compound	method	remark	result
CuZn(110) on NbC(001) (rock salt structure)	r2SCAN+rVV10	-	W_sep 1.92 J/m^2; work of adhesion (capped at twice the metal surface energy) 1.92 J/m^2; contact angle θ 79 °; interlayer distance at the interface 2.26 Å
In4Sn3O12(001)/BeO2H2(101) interface	r2SCAN+rVV10 with HSE06 band edges	-	valence band step from BeO2H2 to In4Sn3O12 0.41 eV; conduction band step from BeO2H2 to In4Sn3O12 -4.41 eV
Pd5B2(11-1)/WSi2(001) interface	r2SCAN+rVV10	-	W_sep 3.57 J/m^2; shortest interatomic distance across the interface 2.14 Å; contact potential difference 0.23 eV
Hf3Si2(100)/SrO(100) interface	r2SCAN+rVV10 with HSE06 band edges	this method failed a lab check: a barrier's change between two metals on one substrate	Schottky barrier Φn 1.10 eV; Schottky barrier Φp 3.67 eV